Calculations on Sn₄AuIn₄Ni (C2, #5) with PBEsol yield an E_f of -0.14 eV/atom.
Calculations on rhombohedral diindium trioxide with r2SCAN (remark: doubtful: it includes the strain energy of another functional's geometry) yield an E_f of -1.82 eV/atom. Experiment gives it a formation enthalpy of -925.92 kJ/mol (α, 298 K).